Computed values

Q: What does rVV10 give for a neutral In vacancy (site 5 of 5) in In5Ga3Te4Se4 (Cm) (48-atom cell) (remark: doubtful: this method may have relaxed the cell to another structure than the given one)?
A: The net spin moment of the cell is 0.500 μB and the largest spin moment on one atom is 0.154 μB.

Task: estimate the r2SCAN meta-GGA result for Ge substituting for Nb in cubic perovskite BaNbO3 (Pm-3m) (25% Ge).
Answer: density of states within about 0.4 eV of the Fermi level 0.295 states/eV per atom

Q: What does PBEsol+D3(BJ) give for neutral Va_Sb in trigonal Bi2SbSe3 (#164) (36-atom cell, from the pure elements) (remark: doubtful: it includes the strain energy of another functional's geometry)?
A: The formation energy is 2.12 eV.

Task: estimate the r2SCAN meta-GGA result for the (0001) surface of hcp Ca (P63/mmc) (16.0 Å film).
Answer: work function 3.10 eV
As measured, Ca (Fm-3m) has a work function of 2.75 eV.